Q: What does ωB97M-V/C-PCM//B3LYP-D4 give for the aqueous reaction SiF3-N(SiH3)2 + HF2⁻ (Si–N scission, SiN_x cluster model) (microsolvated by 6 extra waters, 1 mol/L etchant, associative route, not the most favorable path found) (remark: this method missed its lab check; rough, as a constrained structure stands in for a saddle; ωB97M-V's Si-N barriers are far below those from measured etch rates)?
A: The Gibbs energy barrier at 25 °C (largest rise from the reactants or any minimum reached first) is 39.1 kJ/mol.

Q: What does DFT-HSE06 give for Ge on Si's site near the interface of SiO2 on Si0.75Ge0.25(001) strained to Si (at a depth of 5.5 Å in amorphous SiO2 from interface 2, 4-fold coordinated by O) (remark: one site in one model; shallow levels aren't counted)?
A: The stable charge across the gap of Si0.75Ge0.25 is 0.00 e.